Calculated properties

SSeZr [#156], free-standing 2D crystal, 5 layers / r2SCAN (remark: doubtful) / ionization energy 6.0 eV
WP [P-6m2], (11-20) surface, 11.3 Å film / PBEsol / WF 4.8 eV
InGa2Al2N5 [Cm], neutral In-on-Al antisite (site 2 of 2), 30-atom cell / PBEsol (remark: doubtful: it relaxed to a cell whose proportions differ from the given one's by over 8%) / computed widest gap in the density of states around EF 0.949 eV / computed HOMO-LUMO energy gap ΔEHL 0.949 eV
half-Heusler CuMgSn, (110)-oriented surface, 10.9 Å film / PBEsol / E_surf 1.0 J m⁻²
CdPbSSe [#160], (11-20)-oriented surface, 8.5 Å film / BLYP / conduction band minimum below the vacuum level 3.3 eV
Ga3AlAs4 [Cm], (010) surface, 6.1 Å film / AM05 (remark: doubtful: it includes the strain energy of another functional's geometry) / E_surf 0.7 J m⁻²
HfZrGe2O8 [I-4m2] / HSE06 / computed widest gap in the density of states around EF 6.210 eV / computed HOMO-LUMO energy gap ΔEHL 6.210 eV
gallium arsenide, (10-10)-oriented slab, about 10 Å thick, with Sb for the outermost As / PBE / conduction band minimum below the vacuum level 3.8 eV